Simulation summary

Within DFT-HSE06, TiPd3Si8 in Pm-3m (on the lattice of NiPd3Si8) is found to have a density of states within about 0.4 eV of the Fermi level of 0.271 states/eV per atom. Within r2SCAN+SOC, S₇SeSn₂Ta₂ in P3m1, no. 156 (-1.5% strain applied along the [112̄0] axis) is found to have a density of states within about 0.4 eV of the Fermi level of 0.295 states/eV per atom. HfRu₄Sb₄Zr₃ in P4̄3m, no. 215 was studied in DFT-PBEsol, where its density of states within about 0.4 eV of the Fermi level equals 1.079 states/eV per atom, its shear modulus (Hill average) equals 51.12 GPa, its Young's modulus (Hill average) equals 137.9 GPa, its highest zone-centre vibration of the computed cell equals 207.9 cm⁻¹, its energy of mixing from HfRuSb and ZrRuSb in the F-43m structure equals -0.306 meV/atom and its Poisson's ratio (Hill average) equals 0.348. Within r2SCAN+D3(BJ), V8Te3Se in I4mm is found to have a density of states within about 0.4 eV of the Fermi level of 0.780 states/eV per atom, a highest zone-centre vibration of the computed cell of 322.1 cm⁻¹ and an energy of mixing from V2Se and V2Te in the P4/nmm structure of 5.779 meV/atom. Al₃Hg₂Sc₆Zn in Cmmm, no. 65 was studied in DFT-HSE06, where its density of states within about 0.4 eV of the Fermi level equals 0.448 states/eV per atom, its highest zone-centre vibration of the computed cell equals 301.2 cm⁻¹ and its energy of mixing from Sc2ZnAl and Sc2HgAl in the P4/mmm structure equals 3.811 meV/atom. Within DFT-PBEsol, ordered LaAl₀.₅Ga₀.₅ in Pm, no. 6 is found to have a density of states within about 0.4 eV of the Fermi level of 1.139 states/eV per atom, a highest zone-centre vibration of the computed cell of 286.9 cm⁻¹ and an energy of mixing from LaGa and LaAl in the Cmcm structure of -6.466 meV/atom. Within DFT (LDA), NbS₆Ta₅ in P3̄1m, no. 162 is found to have a density of states within about 0.4 eV of the Fermi level of 0.552 states/eV per atom and an energy of mixing from NbS and TaS in the P63/mmc structure of -2.044 meV/atom. TaTi2N3 in P63mc (on the lattice of TaW2N3) was studied in SCAN, where its density of states within about 0.4 eV of the Fermi level equals 0.463 states/eV per atom, its spin polarisation near the Fermi level equals -6.89 % and its largest spin moment on one atom equals 0.457 μB. Within rVV10, WPtS2Se2 in C2/m (remark: doubtful: it relaxed to a cell whose proportions differ from the given one's by over 8%) is found to have a density of states within about 0.4 eV of the Fermi level of 0.442 states/eV per atom and a highest zone-centre vibration of the computed cell of 328.5 cm⁻¹. Within vdW-DF-cx, ZrGa2Al3 in P-4m2 is found to have a density of states within about 0.4 eV of the Fermi level of 0.404 states/eV per atom. Within DFT-r2SCAN, Ga₂InS₃Sc₆ in C2/m, no. 12 is found to have a density of states within about 0.4 eV of the Fermi level of 0.418 states/eV per atom, a highest zone-centre vibration of the computed cell of 358.2 cm⁻¹ and an energy of mixing from Sc2InS and Sc2GaS in the R-3m structure of 21.26 meV/atom. GeHfMo in Pnma, no. 62 (under biaxial strain of +4.5% in the (100) plane, other dimensions fixed) was studied in HISS, where its density of states within about 0.4 eV of the Fermi level equals 0.301 states/eV per atom, its energy relative to the unstrained cell equals 85.13 meV/atom and its mean in-plane stress, positive in tension equals 16.21 GPa.